CaZrSeO6 (space group P312), +1.6% biaxial strain in (11-20), no Poisson relaxation / DFT-HSE06 / computed energy band gap: 3.83 eV
Li6FeO4 (space group P1) / PBE+U / maximum atom-resolved spin moment: 3.650 Bohr magnetons
vanadium oxymonochloride, 2D slab / DFT-HSE06 / computed energy band gap: 2.46 eV
CrZn3Se4 (space group P-43m), spins ferromagnetic / DFT (LDA) / density of states N(E) averaged over approximately EF ± 0.4 eV: 0.486 states/eV per atom / spin polarisation of the electronic states near the Fermi level: 99.91 % / maximum atom-resolved spin moment: 3.135 Bohr magnetons
ScMnSi (space group P4/nmm) / DFT (LDA) / stiffness matrix element C44: 70.21 GPa / maximum atom-resolved spin moment: 1.649 Bohr magnetons / E_MCA (positive: easy axis, negative: easy plane): 0.081 meV/atom / magnetocrystalline anisotropy energy density (positive for an easy axis): 0.866 MJ/m³ / orbital magnetic moment μL of the most magnetic species: 0.026 Bohr magnetons
Au3Ag6Sn2Bi (space group P3m1) / PET-OMat-S (machine-learned potential) / stiffness matrix element C11: 86.54 GPa / stiffness matrix element C12: 80.44 GPa / stiffness matrix element C13: 56.65 GPa / stiffness matrix element C33: 86.40 GPa / stiffness matrix element C44: 1.77 GPa
Li2ZnGeS4 (space group I-42m) / DFT (LDA) (remark: doubtful: it includes the strain energy of another functional's geometry) / formation energy from the elements: -0.96 eV/atom
AuPd2CuSn2 (space group P3m1) / GAM / mean atomic volume: 17.7 Å3/atom
Lu2Mo2C3 (space group C2/m) / PBEsol+DMFT / largest persistent d-electron local moment in the paramagnet: 0.052 Bohr magnetons / largest instantaneous d-electron local moment: 1.722 Bohr magnetons / quasiparticle mass renormalisation: 1.051
TiPt2S5Se (space group P3m1), (0001) biaxial strain, ε = +2% / HSE06+D3(BJ) / computed lowest direct band-gap energy E_dir: 0.770 eV
CaCoGe (space group P4/nmm) / HSE12s (remark: without LO-TO splitting) / highest phonon wavenumber at q = 0 (without LO–TO splitting): 274 cm⁻¹
C18H10F2N2O4 (space group P-1) / r2SCAN-L (remark: doubtful: it includes the strain energy of another functional's geometry) / formation energy from the elements: -0.32 eV/atom
Au3Cu3P2S8 (space group P1), constrained to the Ag3Cu3P2S8 lattice / PBEsol+D3 / computed lowest direct band-gap energy E_dir: 1.353 eV
RbRhSe2 (space group R-3m) / DFT-r2SCAN / Debye temperature from elastic constants: 264.4 K
SrAuIn (space group Pnma), (001) biaxial strain, ε = +0.75% / DFT-HSE06 / density of states N(E) averaged over approximately EF ± 0.4 eV: 0.394 states/eV per atom / E(ε) − E(0): 0.478 meV/atom / average in-plane stress (σxx + σyy)/2 (tensile > 0): 0.405 GPa
Sc2InTe (space group P63/mmc) / PET-OMat-S (machine-learned potential) / stiffness matrix element C44: 45.58 GPa / νH: 0.343 / polycrystalline P-wave velocity: 4.095 km/s / speed of sound (shear waves, polycrystal): 2.001 km/s / Debye temperature from elastic constants: 226.8 K